Calculated properties

We ran HSE12s on W substituting for Ti in Ti4Co7Ge6 [Im-3m] (1 in 8) (remark: doubtful: the cells may be in different spin or electronic states, so their differences needn't come from the stated change) and found that its N(E) within ~0.4 eV of EF is 0.224 states/eV per atom, its spin polarisation near the Fermi level is 7.41 %, its cell spin magnetic moment is 24.32 μB and its maximum spin magnetic moment on a single atom is 2.068 μB.
When Au substituting for Co in CaCoSi [P4/nmm] (1 in 8) is calculated with mBEEF, the N(E) within ~0.4 eV of EF is 0.514 states/eV per atom.
We ran r2SCAN on Si on the Fe site in L12 Fe3Ge (1 in 24) and found that its N(E) within ~0.4 eV of EF is 0.587 states/eV per atom, its spin polarisation near the Fermi level is -27.84 %, its cell spin magnetic moment is 54.39 μB and its maximum spin magnetic moment on a single atom is 2.717 μB.
We ran PBEsol on W on the Ta site in intermetallic Ta2Nb2Mn [#139] (1 in 10) and found that its N(E) within ~0.4 eV of EF is 0.819 states/eV per atom.
We ran r2SCAN+rVV10 on W on the Zr site in ordered Zr0.5Ti0.5Se2 [#10] (1 in 4) and found that its N(E) within ~0.4 eV of EF is 0.393 states/eV per atom.
We ran HSE12s on Sn on the Ga site in intermetallic MgGa [#2] (1 in 16) and found that its N(E) within ~0.4 eV of EF is 0.262 states/eV per atom.
When neutral antisite Sc on the Zn sublattice in intermetallic Sc2Zn2Sn [#127] (30-atom cell) is calculated with HSE06, the N(E) within ~0.4 eV of EF is 0.381 states/eV per atom.
We ran r2SCAN on intermetallic BaMnIn3 [#221] and found that its N(E) within ~0.4 eV of EF is 0.483 states/eV per atom, its spin polarisation near the Fermi level is 17.45 %, its GH is 25.29 GPa, its Hill Young's modulus EH is 63.70 GPa, its C11 is 120.9 GPa and its C12 is 5.79 GPa.
When Ge on the In site (next to 12 Cu, 3 In and 1 Mg) in intermetallic MgCu8In3 [#156] (1 in 9) is calculated with PBEsol, the N(E) within ~0.4 eV of EF is 0.259 states/eV per atom.
When intermetallic Y5Pd2Ag [#69] is calculated with PBEsol, the N(E) within ~0.4 eV of EF is 1.094 states/eV per atom.
We ran vdW-DF2 on neutral interstitial In in lanthanum indium carbide La9In3C2 [#164] (28-atom cell) and found that its N(E) within ~0.4 eV of EF is 0.893 states/eV per atom.
When a neutral Ni vacancy in MoNiB2 [P21/m] (32-atom cell) is calculated with LDA, the N(E) within ~0.4 eV of EF is 0.319 states/eV per atom.